r2SCAN with hybrid band edges run on amorphous Ti0.8Nb0.2O2.1 gate dielectric on GaN (remark: a learned potential made the glass) finished: hole tunneling barrier = 0.821 eV
r2SCAN+rVV10 run on VB2(10-11) (P6/mmm) covered by BaNbO3(110) (Pm-3m) finished: work of interfacial separation = 1.65 J/m², shortest distance across the interface = 1.49 Å, work function difference (film minus the substrate) = -1.62 eV
r2SCAN+rVV10 run on Ag(111)/Al-ended AlB2(10−14) finished: work of separation (WoS) = 1.94 J/m², Wad (capped at 2γ_metal) = 1.94 J/m², contact angle = 55 °, interfacial separation = 1.86 Å
HSE06 + SOC run on Ge/Mg0.8125Zn0.1875S, coherently strained to (110)-oriented GaAs (remark: this method failed a lab check: barrier for electrons) finished: Ec(second layer) - Ec(first layer) = 0.405 eV
r2SCAN+rVV10 with HSE06 band edges run on InF3(0001) (R-3c) on a SiO2(101) (P41212) substrate finished: Ev(film) - Ev(substrate) = -2.86 eV, Ec(film) - Ec(substrate) = -3.97 eV
r2SCAN+rVV10 with HSE06 band edges run on Cu2SiS3(010) (Cc) on a Lu2WO6(001) (P2/c) substrate finished: Ev(film) - Ev(substrate) = 2.95 eV, Ec(film) - Ec(substrate) = 0.71 eV
r2SCAN run on Si(111)–TaGe2 interface finished: interfacial energy = 1.23 J/m²
r2SCAN+rVV10 run on C2/c Nb2O5(001) on Pbcm CaNb2O4(011) finished: work of interfacial separation = 2.44 J/m², shortest distance across the interface = 1.95 Å, interfacial dipole = 2.19 eV
r2SCAN with hybrid band edges run on amorphous Ca0.9La0.1O1.05 on GaN (remark: a learned potential made the glass) finished: hole tunneling barrier = 0.362 eV
r2SCAN+rVV10 with HSE06 band edges run on K(110)/LaOCl(001) finished: barrier height ΦBn = 0.36 eV
r2SCAN+rVV10 run on AlInP2(112) (P-4m2) [zincblende (110)] covered by Bi2Al4O9(100) (Pbam) finished: work of interfacial separation = 0.87 J/m², shortest distance across the interface = 1.78 Å, interfacial dipole = -2.48 eV
r2SCAN+rVV10 run on Fm-3m GeTe(100) on P42/mnm ZnF2(100) finished: work of interfacial separation = 0.25 J/m², shortest distance across the interface = 2.97 Å, interfacial dipole = -0.34 eV
r2SCAN+rVV10 run on PaAs2(001) (P4/nmm) covered by Al(100) (Fm-3m) finished: work of interfacial separation = 1.40 J/m², shortest distance across the interface = 2.66 Å, work function difference (film minus the substrate) = -0.30 eV
r2SCAN+rVV10 run on I-42d CdSnP2(110) on P-4m2 InGaP2(112) [zincblende (110)], fit 3 (remark: not checked against measurements) finished: Ev(film) - Ev(substrate) = 0.06 eV, Ec(film) - Ec(substrate) = -0.49 eV
r2SCAN+rVV10 run on AlAs(110) (F-43m) covered by Sr2Ru3O10(100) (C2/m) (remark: this method failed a lab check: work of separation) finished: work of interfacial separation = 2.00 J/m²
r2SCAN run on amorphous Hf0.6Ga0.4O1.8 gate dielectric on Si (remark: a learned potential made the glass; this method failed its lab check) finished: insulator density = 7.427 g/cm^3, high-frequency dielectric constant of the insulator = 3.789
r2SCAN+rVV10 run on epitaxial BaO on Si(001), with 4 added O atoms (remark: an idealized interface; not checked against measurements) finished: inverse interface capacitance 1/Ci (ions frozen) = 8.1 m²/F, excess equivalent oxide thickness Δteq at fixed ionic positions = 2.8 Å
r2SCAN+rVV10 run on ZnAs(010) (Pbca) covered by Sc3InN(110) (Pm-3m) finished: shortest distance across the interface = 2.11 Å, interfacial dipole = -1.40 eV
r2SCAN run on Si(001)–Nb3Ga interface finished: interfacial energy = 0.35 J/m²
r2SCAN run on InGaP2(001)–Ti3Rh5 interface finished: interfacial energy = 0.59 J/m²
r2SCAN run on crystalline TaN gate on amorphous HfSiO4, with 2 interfacial O atoms per nm² (remark: a learned potential made the glass; this method failed its lab check) finished: EWF = 5.437 eV
HSE06 + SOC run on Ga0.1875Al0.8125N/Ga0.9375In0.0625N, coherently strained to (0001)-oriented GaN (remark: this method failed a lab check: barrier for holes) finished: Ev(first layer) - Ev(second layer) = -0.508 eV
r2SCAN+rVV10 with dielectric-dependent hybrid r2SCAN band edges run on CuAlTe2(110) (I-42d) on a CuGaTe2(110) (I-42d) substrate (remark: this method missed its lab check) finished: Ec(film) - Ec(substrate) = 0.76 eV
HSE06 run on CdS(110) (F-43m) on an AlInAs2(100) (P-4m2) [zincblende (110)] substrate (remark: not checked against measurements) finished: Ev(film) - Ev(substrate) = -1.40 eV, Ec(film) - Ec(substrate) = -0.71 eV